DFT results

## rhombohedral WSiC2 (R3m, rhombohedral)
GGA-PBEsol results
computed band gap: 0.00 eV

## triclinic hafnium(IV) chloride (P-1, triclinic), neutral Cl vacancy defect (1-fold site), 30-atom supercell, Cl-rich conditions
LDA results
remark: doubtful: it includes the strain energy of another functional's geometry
formation energy: 4.19 eV

## Zn2SeTe (P3m1), neutral Zn vacancy (site 5 of 6), 36-atom cell, from the pure elements
GGA-PBEsol results
remark: doubtful: it includes the strain energy of another functional's geometry
formation energy: 2.30 eV

## tetragonal InSc2YN4 (I-4m2, tetragonal)
HSEsol results
computed widest gap near the Fermi level: 1.694 eV
computed gap between filled and empty levels: 1.694 eV

## szomolnokite (H2FeSO5) (C2/c, monoclinic)
GGA-PBEsol results
remark: not the ground state
largest spin moment on one atom: 3.363 μB

## tetragonal CaSrPCl(110) surface (P4/mmm, tetragonal), thickness t = 9.1 Å
GGA-PBEsol results
ionization energy: 3.39 eV

## rhombohedral ordered Sn0.125Ge0.375Si0.5C (R3m, rhombohedral)
HSE06@PBE results
computed band gap: 2.08 eV

## Au (Im-3m), (111) surface, 5.6 Å film
LDA results
density of states within about 0.2 eV of the Fermi level: 0.229 states/eV per atom